Calculated properties

Task: estimate the DFT-r2SCAN result for Gd3InO6 (R-3).
Answer: density 7.53 g/cm³, energy above competing phases 8 meV/atom and cohesive energy 6.39 eV/atom

Q: What does rev-vdW-DF2 give for LiBa2Zn (R3m)?
A: The density is 3.62 g/cm³, the energy above competing phases is 52 meV/atom and the states at Fermi level is 0.93 per eV per atom.

Task: estimate the an optimally tuned hybrid (PBE-based, with a spin-orbit correction) result for Rb2HgSnTe4 (I-42m).
Answer: calculated excess of the least direct gap over the band gap, by the optimally tuned hybrid 0.52 eV

Task: estimate the DFT-r2SCAN result for Ca8NiPt7F48 (R-3).
Answer: volume 14.4 Å³/atom

Task: estimate the DFT-r2SCAN result for Bi5Ru2O12 (C2/m).
Answer: density 8.73 g/cm³, energy above competing phases 22 meV/atom and cohesive energy 4.29 eV/atom

Task: estimate the DFT-r2SCAN result for MnNb8Mo3O32 (P1).
Answer: calculated band gap 0.81 eV

Q: What does the study of doping limits (r²SCAN, against HSE06's band edges) give for Na3VO3S (R3c)?
A: The n-type doping limit below the conduction-band bottom is 0.384 eV and the p-type doping limit above the valence-band top is 1.03 eV.

Task: estimate the DFT-r2SCAN result for PdCu2Zn5 (I4/mmm).
Answer: bulk modulus 133 GPa

Q: What does r²SCAN+rVV10 give for CsCl-type HfRu?
A: The density is 13.90 g/cm³, the energy above competing phases is -292 meV/atom, the cohesive energy is 7.56 eV/atom and the states at Fermi level is 0.17 per eV per atom.

Q: What does DFT-HSE06 give for Cs2CdSe2 (Ibam)?
A: The calculated band gap is 2.92 eV.

Q: What does DFT-r2SCAN give for a Zr2TiN(10-13) slab (P6_3/mmc)?
A: The work function is 3.71 eV.

Task: estimate the r²SCAN+rVV10 result for KMgSb (P4/nmm).
Answer: shear modulus 16 GPa and Young's modulus 41 GPa

Task: estimate the derived from HSE06, and from the study of self-trapping (r²SCAN, with the carrier's self-interaction removed), with any spin-orbit correction result for PZT 40/60 (Amm2).
Answer: calculated band gap, with any spin-orbit shift, less the depth of the self-trapped electron's level 2.09 eV

Task: estimate the DFT-HSE06 result for Ba2MnSe3 (Pnma).
Answer: calculated least direct gap 2.53 eV

Task: estimate the DFT-r2SCAN result for Cd5TeSe4 (I-4m2).
Answer: density 5.56 g/cm³, energy above competing phases 9 meV/atom and cohesive energy 2.49 eV/atom

Task: estimate the r²SCAN+rVV10 result for an In3SbTe3(201) slab (Cm).
Answer: surface energy 0.42 J/m2